Simulation summary

At the r2SCAN+rVV10 level, U2NiSb4 (No. 115) shows a formation energy of -0.57 eV atom⁻¹.